DFT results

crystal & symmetry & functional & remark & formation energy [eV/atom] \\
\hline
PdIn$_{2}$ & #140 & PET-MAD-S 1.6 (machine-learned potential) & - & -0.42 \\
Hf$_{2}$ZrSnSe$_{8}$ & #12 & vdW-DF-C09 & doubtful: it includes the strain energy of another functional's geometry & -1.10 \\
InB$_{2}$AsSb$_{2}$ & #156 & BEEF-vdW & - & 0.28 \\
Rh$_{2}$CuSi & #225 & rev-vdW-DF2 & - & -0.42 \\
CsAgZnTe$_{2}$ & #119 & PET-OMat-S+D3(BJ) (machine-learned potential) & - & -0.53 \\
SrCa$_{2}$Tl$_{2}$As$_{4}$ & #12 & PET-OMat-S (machine-learned potential) & - & -0.61 \\
V$_{6}$PtGa & #200 & DFT-LDA & - & -0.34 \\
LuAgOS & #67 & HSE & - & -2.01 \\
strontium indium oxide & #40 & r²SCAN & - & -2.01 \\
Al$_{4}$Pb & #87 & r²SCAN & - & 0.28 \\
Mg2AuN & R3m & GGA-PBEsol & - & -0.61 \\
Tl2In2Br5Cl & P1 & r²SCAN & - & -1.08 \\